According to HSE, calcium replacing gallium in zinc blende gallium arsenide (remark: a lower state may be missing; spin-orbit coupling matters here, and is left out; may be too deep; not checked against measurements) has a transition level above valence band (0/-1) of 0.25 eV and a transition level below conduction band (0/-1) of 1.11 eV.
According to RPBE//rev-vdW-DF2, TiI2* → TiI* + I* on the Al-terminated Al3Ti(110) surface (remark: this method puts whole depositions too far uphill) has a reaction energy (each species adsorbed separately) of 0.33 eV.
At the transition-state theory on rev-vdW-DF2//r²SCAN+rVV10 level, MoF6 adsorbed on amorphous-like RuO2 layer on Ru(0001) with 3.8 surface OH per nm² (modelling Ru's native oxide) (slab cell with a surface area of 1.57 nm²) (remark: not checked against measurements; a structure isn't fully relaxed; its electronic state is in doubt; one patch of a glass that a learned potential made; the reference surface relaxed to a lower form) shows a Arrhenius activation energy of molecular desorption (250 °C) of 1.06 eV, a log10 of the rate constant of molecular desorption in s⁻¹ (150 °C) of 4.6, a log10 of the rate constant of molecular desorption in s⁻¹ (250 °C) of 7.0, a log10 of the rate constant of molecular desorption in s⁻¹ (350 °C) of 8.7 and a log10 of the rate constant of molecular desorption in s⁻¹ (450 °C) of 9.8.
According to scalar-relativistic ωB97M-V, a neutral H atom interacting with a neutral Ag atom in vacuum (lowest state found, head-on (180° c.m. scattering), c.m. energies) (remark: not checked against measurements) has a distance of closest approach (at 1 eV) of 1.121 Å, a distance of closest approach (at 3 eV) of 1.041 Å, a distance of closest approach (at 10 eV) of 0.887 Å, a distance of closest approach (at 30 eV) of 0.706 Å, a distance of closest approach (at 100 eV) of 0.508 Å and a distance of closest approach (at 300 eV) of 0.3465 Å.
According to r²SCAN + T-matrix and Boltzmann transport, a carbon interstitial defect in c-boron nitride (+1 charge state with 1 unpaired e⁻, excluding scattering by free carriers) (remark: this method missed its lab check on dopants that give free carriers; the defect's scattering is probably a little low; leaves out scattering by the defect's spin or reorientation) has a threshold defect concentration (lowering the lattice thermal conductivity at 300 K by 10%) of 5.3e+18 cm⁻³ and a threshold defect concentration (lowering the lattice thermal conductivity at 300 K by 50%) of 8.5e+19 cm⁻³.
According to optB88-vdW on rev-vdW-DF2 geometries, an ordered monolayer of the carboxylic acid C3H6O2 (R-COOH → RCOO* + H*, R = ethyl, H* on a surface anion) on Al2O3(0001) (α phase, clean surface) (2-molecule cell, 3.41 molecules/nm²) (remark: not checked against measurements; a surface atom has sunk, which raises the work function, and another form may be as low) has a reaction energy per molecule (from the uncoated surface and the gas, negative if favourable) of -2.53 eV.
According to scalar-relativistic r²SCAN, a neutral Li atom interacting with a neutral Hf atom in vacuum (lowest state found, φ defined by V(r) = (Z_1Z_2e²/4πε_0r)φ(r)) (remark: not checked against measurements; lacks spin-orbit coupling, which matters here) has a screening function (2.2 Å apart) of -6.15e-05 and a screening function (2.4 Å apart) of -0.000276.
According to r²SCAN, carbon replacing nitrogen in wurtzite aluminum nitride in P63mc, no. 186 (net spin moment: 0 μB for charge +5, 1 μB for charge +4, metastable defect configuration for charge +4) (remark: it has rearranged away from the named sites; an unsure charge correction; one charge would lose its carrier to a band; such values missed their lab check) has an emission width at 0 K (electron capture at charge +5) of 0.51 eV.